Simulation summary

Formula	System	Theory	Remark	Reorganisation energy λ for q = +2, starting at the q = +1 equilibrium geometry [eV]	Huang-Rhys parameter for charge state +2, from the relaxed geometry of charge state +1
m-zirconia	O-site Cl, O site with 3 Zr ligands, mean bond length 2.09 Å, net spin moment 1 μB when the charge is +2 and 0 μB when it is +1	hybrid DFT (HSE06)	one charge is never the lowest (negative U); from an extrapolated curve; such values missed their lab check	1.20	37